Computed values

At the DFT-HSE06 level, interstitial O in 4H-SiC (P63mc) (4H polytype, charge -1, spin 1/2, about Cs symmetry, nucleus: C with 4 Si at 1.88 to 1.90 Å, 3.6 Å from the atom with the most spin) (remark: this charge is never the stable one; probably depends on the cell's size) shows a smallest-magnitude principal value of the ¹³C hyperfine tensor of 32.0 MHz, an intermediate-magnitude principal value of the ¹³C hyperfine tensor of 32.3 MHz, a largest-magnitude principal value of the ¹³C hyperfine tensor of 33.1 MHz and a core contribution to A_iso(¹³C) of 0.78 MHz.